Computed values

- WSn3O8 (Immm): LDA (remark: doubtful: it includes the strain energy of another functional's geometry) ΔH_f -2.1 eV/atom
- ErCsSe4 (P4/nbm): MACE-MPA-0 (machine-learned potential) (remark: not the ground state) ΔH_f -1.2 eV/atom
- Co2TiHfSb2 (R3m): PBEsol ΔH_f -0.7 eV/atom
- CuPt-ordered In0.5Ga0.5Sb: PBEsol ΔH_f -0.1 eV/atom
- In8Cu2AuAg (P422): r2SCAN+rVV10 (remark: doubtful: it includes the strain energy of another functional's geometry) ΔH_f -0.1 eV/atom
- Li2Ge2O5 (Ccc2): SevenNet-0+D3(BJ) (machine-learned potential) ΔH_f -1.9 eV/atom
- GeSi3C3Sn (P3m1): PBE ΔH_f 0.4 eV/atom
- BiZnK (P4/nmm): PBEsol ΔH_f -0.3 eV/atom
- MoGeSi (I4mm): PBEsol ΔH_f -0.4 eV/atom
- MoNbSe4 (Pmmn): PBE+D3(BJ) ΔH_f -0.8 eV/atom
- ZrBr (R-3m), atomically thin sheet, 1 layer thick: PET-OMat-S (machine-learned potential) (remark: doubtful: it includes the strain energy of another functional's geometry) ΔH_f -1.1 eV/atom
- AuCuSn2 (P3m1): PET-OMat-S (machine-learned potential) ΔH_f -0.1 eV/atom
- TiHfN (Cmmm): PBEsol ΔH_f -1.4 eV/atom
- ordered In0.25Ga0.75Sb (R3m): PBE ΔH_f -0.1 eV/atom
- AuGaS2 (R3m), sheet, 1 layer: revPBE+D3(BJ) (remark: doubtful: it includes the strain energy of another functional's geometry) ΔH_f -0.2 eV/atom
- hexagonal Rb3Sb (P63/mmc): PET-OMAD-S (machine-learned potential) ΔH_f -0.4 eV/atom
- Pb7MgS8 (P2/m): PET-OMAD-S (machine-learned potential) ΔH_f -0.6 eV/atom
- Mo3TiN4 (P-3m1): PET-OMAD-S (machine-learned potential) ΔH_f -0.9 eV/atom
- NiHfSi (F-43m): RPBE (remark: doubtful: it includes the strain energy of another functional's geometry) ΔH_f -0.8 eV/atom
- W2Mo (Fmmm): PET-OMat-S (machine-learned potential) ΔH_f 0.0 eV/atom
- YHO2 (Pmn2_1): PBE ΔH_f -2.7 eV/atom
- AlY2N3 (R3): PBEsol ΔH_f -1.5 eV/atom
- BiSbSTe2 (R3m), atomically thin sheet, 1 layer thick: PET-OMat-S+D3(BJ) (machine-learned potential) ΔH_f -0.2 eV/atom
- InAl5Se4S2, atomically thin sheet: r2SCAN ΔH_f -0.8 eV/atom